Simulation summary

DFT (LDA) gives Ag2Ba2Cu2S3Se (space group Cm, no. 8) (remark: doubtful: the cell and its end members may not have kept one structure) an energy of mixing from BaAgCuSe2 and BaAgCuS2 in the Cmme structure of 0.535 meV/atom.